DFT results

C11H8N2 [Cc] was studied in r2SCAN+rVV10, where its electron density of states mass equals 7.1 m_e, its effective density of conduction states at 300 K equals 4.7e+20 per cm³, its distance to the next conduction band equals 0.00 eV, its hole mass equals 6.0 m_e, its hole density of states mass equals 6.7 m_e and its effective density of valence states at 300 K equals 4.4e+20 per cm³.

WFePd4 [P4/mmm] was studied in DFT (r2SCAN), where its mean Bader basin volume (W) equals 14.1 Å³, its mean Bader basin volume (Fe) equals 10.7 Å³ and its mean Bader basin volume (Pd) equals 15.7 Å³.

Within DFT (r2SCAN), LaCuAuIn [F-43m] is found to have an interband ε2 (3 eV) of 7.4 and an interband ε2 (5 eV) of 7.3.

Within r2SCAN+rVV10, VC10O6N3H8 [C2] is found to have a hole mass (at 5° from the normal to the bc plane) of 2.8 m_e, a hole mass (along b) of 14 m_e and a hole mass (at 5° from c) of 24 m_e.

Within DFT (r2SCAN), MgAuGa3 [P21/m] is found to have a volume of 18 Å³ per atom.

Sr5Al2Sb6 [Pnma] was studied in hybrid DFT (HSE06), where its calculated band gap equals 1.3 eV.

Cs2NaAmI6 [Fm-3m] was studied in r2SCAN+rVV10, where its sizes of spin moments (with spin-orbit coupling, Am) equals 5.80 μB and its net spin moment (with spin-orbit coupling) equals 5.86 μB per formula unit.

Within DFT (r2SCAN), Na3Y3MnS8 [R-3m] is found to have a calculated band gap of 0.9 eV.